Crystal	Symmetry	Method	Result
CsScHf3N5	R3m	r2SCAN	energy of formation -1.70 eV/atom
Cs2RbTeF(100) slab	Imma	r2SCAN	surface energy 0.22 J/m2
SrIn2Pb4	P-1	r2SCAN	density 8.87 g/cm³; energy above competing phases 66 meV/atom; cohesive energy 2.76 eV/atom; states at Fermi level 0.45 per eV per atom
PdZr5Mo12O48	P-3	r²SCAN+rVV10	calculated band gap 2.07 eV